rev-vdW-DF2//r2SCAN+rVV10 gives the removal of one surface atom as GeBr(g) on HBr-adsorbed Ge(100) (θ = 1.6 HBr/nm², clean starting surface: p(2×2), buckled dimers) (1.28 nm² surface cell) (remark: not checked against measurements; an upper bound) a removal energy (at the easiest site found, with any ligands taken from the surface) of 3.85 eV.
RPBE//r2SCAN+rVV10 predicts that the removal of one surface atom as TiCl3(g) on Cl-adsorbed TiN(100) (θ = 16.8 Cl/nm², initially adsorbate-free surface) (0.71 nm² surface cell) (remark: not checked against measurements; a rebuilt layer, which a real surface needn't reach; an upper bound; the slab may be too thin) has a removal energy (at the easiest site found, with any ligands taken from the surface) of 0.45 eV.
RPBE//r2SCAN+rVV10 predicts that the removal of one surface atom as GeBr(g) on initially bare Si0.5Ge0.5(100), with buckled dimers (p(2×2)), after adsorbing 6.5 Br per nm² (1.23 nm² surface cell) (remark: not checked against measurements; an upper bound; one random arrangement of the alloy) has a removal energy (at the easiest site found, with any ligands taken from the surface) of 3.13 eV.
r2SCAN+rVV10 predicts that the removal of one surface atom as SiBr4(g) on mixed H/Br-terminated Si(111), made from the one-H-per-top-Si-atom surface by replacing 7.8 H per nm² with Br (1.15 nm² surface cell) (remark: not checked against measurements; an upper bound) has a removal energy (at the easiest site found, with any ligands taken from the surface) of 6.63 eV.
HSE06//r2SCAN+rVV10 gives the removal of one surface atom as SCl2(g) on monolayer MoS2, after adsorbing 11.5 Cl per nm² (1.40 nm² cell) (remark: not checked against measurements; a rebuilt layer, which a real surface needn't reach; an upper bound) a removal energy (at the easiest site found, with any ligands taken from the surface) of 0.73 eV.
r2SCAN+rVV10 gives the removal of one surface atom as H2O(g) on hydroxylated monoclinic HfO2(-111) with 2.3 × 10¹⁴ terminal and 2.3 × 10¹⁴ bridging OH cm⁻², after adsorbing 1.5 × 10¹⁴ HCl cm⁻² (1.31 nm² surface cell) (remark: not checked against measurements; an upper bound) a removal energy (at the easiest site found, with any ligands taken from the surface) of 1.40 eV.
RPBE//r2SCAN+rVV10 gives the removal of one surface atom as ZnF2(g) on rearranged OH-terminated amorphous InGaZnO4 after adsorption of 6.9 HF/nm² (1.16 nm² surface cell) (remark: not checked against measurements; a rebuilt layer, which a real surface needn't reach; an upper bound; one patch of a glass that a learned potential made) a removal energy (at the easiest site found, with any ligands taken from the surface) of 1.33 eV.
rev-vdW-DF2//r2SCAN+rVV10 predicts that the removal of one surface atom as ZnF2(g) on fluorinated wurtzite ZnO(0001), with 5.6 bridging F per nm², after replacing 3.7 O per nm² by 2 F each (1.08 nm² cell) (remark: not checked against measurements; an upper bound; the polar slab has an unscreened field) has a removal energy (at the easiest site found, with any ligands taken from the surface) of 3.09 eV.
r2SCAN+rVV10 gives the removal of one surface atom as SiO(g) on 4H-SiC(0001), with one H on each top Si atom, after adsorbing 6.1 O per nm² (0.98 nm² cell) (remark: not checked against measurements; a rebuilt layer, which a real surface needn't reach; an upper bound; on the hexagonally stacked one of this polytype's two terraces; this coverage is unstable against its neighbours, or a lower structure was missed) a removal energy (at the easiest site found, with any ligands taken from the surface) of 9.71 eV.
rev-vdW-DF2//r2SCAN+rVV10 gives the removal of one surface atom as RuBr(g) on Br-adsorbed RuAl(110) (θ = 12.0 Br/nm², initially adsorbate-free surface) (1.00 nm² surface cell) (remark: not checked against measurements; a rebuilt layer, which a real surface needn't reach; an upper bound; r2SCAN+rVV10's magnetism here may be an artefact) a removal energy (at the easiest site found, with any ligands taken from the surface) of 6.83 eV.
rev-vdW-DF2//r2SCAN+rVV10 gives the removal of one surface atom as CuI(g) on clean Cu(100) surface after uptake of 3.9 I atoms/nm² (1.01 nm² surface cell) (remark: not checked against measurements; an upper bound) a removal energy (at the easiest site found, with any ligands taken from the surface) of 4.15 eV.
r2SCAN+rVV10 gives the removal of one surface atom as WO3(g) on clean W(110) surface after uptake of 7.1 O atoms/nm² (0.85 nm² surface cell) (remark: not checked against measurements; an upper bound) a removal energy (at the easiest site found, with any ligands taken from the surface) of 12.02 eV.